Compound; System; Functional; Remark; Binding energy offset of the zirconium 3d5/2 photoemission peak from the substrate's own peak [eV]
clean m-ZrO2(-111); "surface Zr atom (bonded to 6 O, and to Br of the adsorbate; 1.3 Å below the adsorbate-free surface's top heavy atom; one of 3 alike) beside reacted SiBr4 (split into Br3Si (on O and Zr) and Br (on Zr)), coverage 0.75 per nm²"; PBEsol ΔSCF on r2SCAN+rVV10 geometries; "its lab check passed, but had no case like this; other products may be lower; less sure for a transition metal in a compound"; -0.05